Calculated properties

Within LDA, Al6PSb5 (Pmmm) is found to have a density of states within about 0.4 eV of the Fermi energy of 0.489 states/eV per atom. Within HSE03, Y4PbPTe2 (Imma) is found to have a density of states within about 0.4 eV of the Fermi energy of 0.247 states/eV per atom. Within N12, LaNi7O12 (Im-3) is found to have a density of states within about 0.4 eV of the Fermi energy of 0.658 states/eV per atom, a spin polarization ratio near the Fermi energy of -19.71 % and a maximum spin magnetic moment on a single atom of 0.430 μ_B. Within GGA-PBEsol, VFe5S8 (Pm) (-2.4% (001) biaxial strain, out-of-plane dimension fixed) is found to have a density of states within about 0.4 eV of the Fermi energy of 0.700 states/eV per atom, a strain energy of 13.05 meV atom⁻¹ and a mean biaxial stress (tension positive) of -6.149 GPa. ordered Hf0.25Ti0.75Se2 (C2/m) (+1.5% (001) biaxial strain) was studied in GFN1-xTB (tight binding) (remark: doubtful: it relaxed to a cell whose proportions differ from the given one's by over 8%), where its density of states within about 0.4 eV of the Fermi energy equals 1.659 states/eV per atom, its strain energy equals 3.086 meV atom⁻¹ and its mean biaxial stress (tension positive) equals 1.707 GPa. Within r²SCAN, IrIn2 (Fddd) (-2.25% uniaxial strain parallel to [100]) is found to have a density of states within about 0.4 eV of the Fermi energy of 0.484 states/eV per atom, a strain energy of 4.346 meV atom⁻¹ and a uniaxial tensile stress (negative in compression) of -3.016 GPa. Within OFR2, TaPb2 (Fddd) (+3% uniaxial strain parallel to [010]) is found to have a density of states within about 0.4 eV of the Fermi energy of 0.559 states/eV per atom. SmAuGe (Cmc21) (-3% biaxial strain in the (0001) plane) was studied in GGA-PBEsol, where its density of states within about 0.4 eV of the Fermi energy equals 2.595 states/eV per atom, its maximum spin magnetic moment on a single atom equals 5.542 μ_B, its strain energy equals 19.36 meV atom⁻¹ and its mean biaxial stress (tension positive) equals -4.704 GPa. Within GGA-PBEsol, Hf2TiVO8 (Immm) (remark: doubtful) is found to have a density of states within about 0.4 eV of the Fermi energy of 0.285 states/eV per atom. ordered Zn0.25Hg0.75P2 (C2/m) (-0.75% (100) biaxial strain) was studied in r2SCAN+D3(BJ), where its density of states within about 0.4 eV of the Fermi energy equals 0.166 states/eV per atom, its strain energy equals 0.659 meV atom⁻¹ and its mean biaxial stress (tension positive) equals -0.753 GPa. CoNi2Cu3Al6 (Pm) (+4.5% (001) biaxial strain, out-of-plane dimension fixed) was studied in r²SCAN, where its density of states within about 0.4 eV of the Fermi energy equals 0.283 states/eV per atom, its spin polarization ratio near the Fermi energy equals -9.37 % and its maximum spin magnetic moment on a single atom equals 1.042 μ_B. Within rev-vdW-DF2, MnIr3O8 (R-3m) (+2% uniaxial strain parallel to [11-20]) is found to have a density of states within about 0.4 eV of the Fermi energy of 0.698 states/eV per atom, a spin polarization ratio near the Fermi energy of 1.56 %, a maximum spin magnetic moment on a single atom of 2.856 μ_B, a strain energy of 3.515 meV atom⁻¹ and a uniaxial tensile stress (negative in compression) of 5.077 GPa. Within GGA-PBEsol, InAlWSe6 (P-31c) is found to have a density of states within about 0.4 eV of the Fermi energy of 0.472 states/eV per atom. W3GaC2 (P63/mmc) was studied in LDA, where its density of states within about 0.4 eV of the Fermi energy equals 0.600 states/eV per atom. TaMo3Te8 (Imm2) was studied in mTASK, where its density of states within about 0.4 eV of the Fermi energy equals 0.291 states/eV per atom. Within PBEsol+SOC, PuPb (Cmmm) is found to have a density of states within about 0.4 eV of the Fermi energy of 2.335 states/eV per atom, a maximum spin magnetic moment on a single atom of 5.154 μ_B and a maximum absolute local orbital moment of 2.327 μ_B. Within optB86b-vdW, HfRhP (Pnma) is found to have a density of states within about 0.4 eV of the Fermi energy of 0.226 states/eV per atom. Within TPSS, Au9InSn2 (P-6m2) is found to have a density of states within about 0.4 eV of the Fermi energy of 0.334 states/eV per atom. Hf2FeNi9 (P4/mmm) was studied in HISS, where its density of states within about 0.4 eV of the Fermi energy equals 0.187 states/eV per atom, its spin polarization ratio near the Fermi energy equals -7.85 % and its maximum spin magnetic moment on a single atom equals 3.652 μ_B. Within r2SCAN+SOC, Ga2Sn4BiAs (Aem2) (+1.2% biaxial strain in the (001) plane) is found to have a density of states within about 0.4 eV of the Fermi energy of 0.124 states/eV per atom. Zr3WSe8 (R-3m) was studied in LDA, where its density of states within about 0.4 eV of the Fermi energy equals 0.460 states/eV per atom. Ag2InSeS2 (Cc) (+2% biaxial strain in the (001) plane) was studied in WC (remark: doubtful: the average over energy may be far from the value at the Fermi level itself, and can even change the other way), where its density of states within about 0.4 eV of the Fermi energy equals 0.489 states/eV per atom. CuV3O8 (C2/m) (-1% (010) biaxial strain) was studied in GGA-PBEsol, where its density of states within about 0.4 eV of the Fermi energy equals 0.366 states/eV per atom and its maximum spin magnetic moment on a single atom equals 0.201 μ_B. W2Mo8AlNi (P-1) was studied in HISS+SOC, where its density of states within about 0.4 eV of the Fermi energy equals 0.522 states/eV per atom.